monoclinic TaIr (P21/m) | r2SCAN | energy of formation: -0.65 eV per atom
tetragonal RaBiO3 (I4/m) | AFQMC on cohesion (with the RPA's size correction) | cohesive energy by AFQMC: 4.41 eV per atom | share of the cohesive energy that comes from correlation: 57 %